Simulation summary

Q: What does r²SCAN give for substitutional nickel on the gallium site in wurtz-stannite AgCd$_2$GaS$_4$ (1 of 4 replaced)?
A: The net spin magnetic moment per cell is 3 μB and the largest single-site spin moment (m$_{max}$) is 1.539 μB.

Q: What does HSE give for substitutional tellurium on the antimony site in SrCu$_2$SnSb$_2$ in #164 (1 of 8 replaced)?
A: The substitution energy is -0.35 eV.

Task: estimate the DFT-LDA result for the (110) surface of Ca$_4$YIn$_5$ in #123 (5.4 Å slab) (remark: doubtful: it includes the strain energy of another functional's geometry).
Answer: surface energy per unit area 0.88 J/m²

Q: What does GGA-PBEsol give for MoCoGa in #107 (remark: without LO-TO splitting)?
A: The highest Γ-point phonon frequency is 256 cm-1.

Q: What does HSE give for the (101) surface of Sr$_2$Sb$_2$Te in #139 (4.2 Å slab)?
A: The electron affinity is 2.66 eV.

Q: What does r²SCAN give for Ga$_3$B$_{15}$P$_{16}$O$_2$ in #8 (near configuration)?
A: The mean density of states in a window of roughly ±0.4 eV centred on E$_F$ is 0.037 states/eV per atom.

Q: What does r²SCAN give for substitutional platinum on the lithium site in NaLi$_2$AsO$_4$ in #31 (12.5% Pt-doped)?
A: The net spin magnetic moment per cell is 1 μB and the largest single-site spin moment (m$_{max}$) is 0.507 μB.

Q: What does TM give for Ti$_2$MnRh$_2$AuAlGa in #24 (remark: doubtful: it includes the strain energy of another functional's geometry)?
A: The E$_{form}$ is -0.66 eV per atom.

Q: What does r²SCAN give for the (11-20) surface of Cd3Hg2SeTe4 in R3m (6.8 Å film)?
A: The surface energy per unit area is 0.24 J/m².

Q: What does HSE give for ordered Ba$_{0.5}$Sr$_{0.5}$Te in #123?
A: The calculated minimum vertical band gap is 2.383 eV.

Q: What does HSE give for the (101) surface of WCo3Al2 in P4/mmm (5.3 Å film)?
A: The E$_{vac}$ − E$_F$ is 3.99 eV.

Task: estimate the r²SCAN result for substitutional cobalt on the platinum site (next to 4 Cu and 8 Pt) in Pt$_6$CuSb in #123 (1 of 24 replaced).
Answer: mean density of states in a window of roughly ±0.4 eV centred on E$_F$ 0.653 states/eV per atom, spin polarisation near the Fermi level -1.93 % and largest single-site spin moment (m$_{max}$) 2.324 μB

Q: What does GGA-PBEsol give for CuZn$_2$P$_2$O$_8$ in #2?
A: The reciprocal of the direction-averaged inverse hole effective mass is 2.788 m₀, the isotropic shear modulus μ (Hill approximation) is 42.46 GPa, the Young's modulus (Voigt–Reuss–Hill average) is 110.2 GPa, the largest single-site spin moment (m$_{max}$) is 0.624 μB, the Hill-averaged Poisson ratio is 0.298 and the polycrystalline longitudinal sound velocity is 5.777 km/s.

Q: What does MACE-MPA-0+D3(BJ) (machine-learned potential) give for substitutional tin on the gallium site (site 1 of 4) in In$_4$Ga$_4$SSe$_7$ in #8 (1 of 8 replaced)?
A: The substitution energy is 0.46 eV.

Task: estimate the r²SCAN result for EuAg$_4$In$_8$ in #12.
Answer: mean density of states in a window of roughly ±0.4 eV centred on E$_F$ 0.437 states/eV per atom, spin polarisation near the Fermi level 25.90 % and largest single-site spin moment (m$_{max}$) 6.976 μB

Task: estimate the HSE result for the (100) surface of WRh$_2$Cu in #139 (7.7 Å slab).
Answer: mean density of states in a window of roughly ±0.2 eV centred on E$_F$ 0.713 states/eV per atom